{"formula": "Sc-Ni-In compound Sc₅Ni₂In₄", "sg": "#55", "xc": "PBE", "total magnetic moment per atom [μ_B/atom]": 0.00}
{"formula": "VAlO₃ (vanadium aluminum oxide)", "sg": "#155", "case": "+1% uniaxial strain along [11-20]", "xc": "PBEsol", "total magnetic moment per atom [μ_B/atom]": 0.40}
{"formula": "Nb-Ru-Fe compound Nb₂RuFe", "sg": "#123", "xc": "PBEsol", "total magnetic moment per atom [μ_B/atom]": 0.36}
{"formula": "Co-Cu compound CoCu₂", "sg": "#12", "case": "on the lattice of PtCu2", "xc": "PBEsol", "total magnetic moment per atom [μ_B/atom]": 0.58}
{"formula": "La₄MnO₇ (lanthanum manganese oxide)", "sg": "#186", "xc": "PBE+U", "total magnetic moment per atom [μ_B/atom]": 0.00}
{"formula": "Cr₂GeO₄F₂", "sg": "#62", "xc": "HSEsol", "remark": "not the ground state", "total magnetic moment per atom [μ_B/atom]": 0.67}
{"formula": "CoZnTe₂ (cobalt zinc telluride)", "sg": "#156", "case": "-1.5% biaxial strain in the (11-20) plane", "xc": "PBE", "total magnetic moment per atom [μ_B/atom]": 0.50}
{"formula": "cubic perovskite neodymium aluminate", "case": "on the lattice of GdAlO3", "xc": "PBE", "total magnetic moment per atom [μ_B/atom]": 0.60}
{"formula": "Th₂FeS₅ (thorium iron sulfide)", "sg": "#15", "case": "spins ferromagnetic", "xc": "LDA", "total magnetic moment per atom [μ_B/atom]": 0.36}
{"formula": "high-temperature hexagonal CsCuCl3", "sg": "P63/mmc", "case": "at 2 GPa", "xc": "PBE", "total magnetic moment per atom [μ_B/atom]": 0.20}
{"formula": "Fe-Pt-Ni compound Fe₂Pt₃Ni₃", "sg": "#115", "case": "-3% biaxial strain in the (001) plane, other dimensions held", "xc": "PBEsol", "total magnetic moment per atom [μ_B/atom]": 1.13}
{"formula": "PbTi₂HfO₆ (lead titanium hafnium oxide)", "sg": "#123", "xc": "PBEsol", "total magnetic moment per atom [μ_B/atom]": 0.01}